Computed values

PBEsol gives trigonal PbZnS2 in P3m1 an orientationally averaged effective hole mass (harmonic average) of 0.554 m_0.
mBJ gives rhombohedral Li2TaNbO6 in R-3 an orientationally averaged effective hole mass (harmonic average) of 2.093 m_0.
LDA predicts that GeSSe in P1 has an orientationally averaged effective hole mass (harmonic average) of 0.415 m_0 and an E − E(I212121 ordering) of 1.100 meV per atom.
revPBE predicts that tetragonal HfZr3S8 in P-4m2 has an orientationally averaged effective hole mass (harmonic average) of 0.401 m_0.
PBE gives Pb2SnO4 in P42/mbc (at 4 GPa) an orientationally averaged effective hole mass (harmonic average) of 1.134 m_0.
GLLB-SC predicts that trigonal SnSiC2 in P3m1 has an orientationally averaged effective hole mass (harmonic average) of 0.512 m_0.
PBE gives monoclinic Ga5AlN6 in Cm (-1.5% (001) biaxial strain) an orientationally averaged effective hole mass (harmonic average) of 0.460 m_0, an elastic strain energy of 5.875 meV per atom and a mean in-plane normal stress in the tension-positive convention of -5.386 GPa.
PBE gives rhombohedral Ge3Si3N8 in R3 (remark: doubtful) an orientationally averaged effective hole mass (harmonic average) of 1.512 m_0.
PBE+D3 gives rhombohedral Na3SbSeS3 in R3m (-2.25% biaxial strain in (0001), no Poisson relaxation) an orientationally averaged effective hole mass (harmonic average) of 0.891 m_0.
PBEsol gives trigonal Zn3S2Se in P3m1 (+4.5% biaxial strain in (0001), no Poisson relaxation) an orientationally averaged effective hole mass (harmonic average) of 0.351 m_0, an elastic strain energy of 38.74 meV per atom and a mean in-plane normal stress in the tension-positive convention of 6.515 GPa.
PBE gives trigonal Sc3Al2BN6 in P3m1 (fixed Ga3Al2BN6 cell) an orientationally averaged effective hole mass (harmonic average) of 1.386 m_0.
PBE gives tetragonal SnGeO4 in I4_1md (+3% (001) biaxial strain) an orientationally averaged effective hole mass (harmonic average) of 1.532 m_0, an elastic strain energy of 15.13 meV per atom and a mean in-plane normal stress in the tension-positive convention of 6.915 GPa.
LDA gives monoclinic Ge6SeTe5 in Cm (-1% (001) biaxial strain) (remark: doubtful) an orientationally averaged effective hole mass (harmonic average) of 0.138 m_0.
PBEsol predicts that tetragonal BaLaAlO4 in I4mm has an orientationally averaged effective hole mass (harmonic average) of 1.197 m_0, a polycrystalline shear modulus in the Voigt-Reuss-Hill approximation of 71.66 GPa, a polycrystalline Young's modulus (Hill) of 185.0 GPa, a C11 of 235.9 GPa and a C12 of 101.8 GPa.
r2SCAN predicts that rhombohedral Cd5S2SeTe2 in R3m has an orientationally averaged effective hole mass (harmonic average) of 0.236 m_0.
PBE gives cubic cesium silver bismuth bromide in Fm-3m an orientationally averaged effective hole mass (harmonic average) of 0.412 m_0.
GLLB-SC predicts that hexagonal potassium antimonide (remark: doubtful) has an orientationally averaged effective hole mass (harmonic average) of 2.096 m_0.
PW91 gives trigonal SnSi5C6 in P3m1 an orientationally averaged effective hole mass (harmonic average) of 0.617 m_0.
PBE gives tetragonal Pb2TiSnO6 in P4/mmm an orientationally averaged effective hole mass (harmonic average) of 0.453 m_0.
BLYP gives alpha-Cs3Sb2Cl9 in P321 (-2.25% biaxial strain in the (11-20) plane) an orientationally averaged effective hole mass (harmonic average) of 0.948 m_0.
PBEsol gives rhombohedral SnSiO4 in R-3m (remark: doubtful) an orientationally averaged effective hole mass (harmonic average) of 2.335 m_0.
PBE gives tetragonal NaBiSSe in I4_1md (-1.5% (110) biaxial strain) an orientationally averaged effective hole mass (harmonic average) of 0.142 m_0, an elastic strain energy of 2.594 meV per atom and a mean in-plane normal stress in the tension-positive convention of -1.024 GPa.
PBE predicts that ScBN2 in Cm has an orientationally averaged effective hole mass (harmonic average) of 1.069 m_0.
PBEsol gives tetragonal Sr2HfSnO6 in P4/mmm (remark: doubtful) an orientationally averaged effective hole mass (harmonic average) of 1.273 m_0.